At the DFT-r2SCAN level, CrNb2CN2 in Immm (+3% biaxial strain in the (010) plane, other dimensions held) shows a density of states within about 0.4 eV of the Fermi energy of 0.427 states/eV per atom, a frequency of the highest optical mode at Γ in the computed cell of 675.4 cm^-1, a largest on-site spin moment of 2.577 μB, a strain energy of 32.94 meV/atom and a mean in-plane normal stress in the tension-positive convention of 15.16 GPa.

At the DFT-r2SCAN level, Ag$_{2}$SrGeCl$_{6}$ in #146 shows an average electron effective mass of 1.11 mₑ.

According to DFT-PBEsol, thallium tin gallium fluoride (TlSnGaF$_{6}$) in #143 (remark: without LO-TO splitting) has a top zone-centre optical mode of 509 cm^-1.

According to DFT-HSE06, Mg2Zn3S4Te in R3m has a calculated band gap E$_{g}$ of 1.2 eV.